Simulation summary

DFT-r2SCAN run on B5NPSb3 (Cm) finished: average distance from the B site to the atoms in its nearest-neighbour shell = 2.060 Å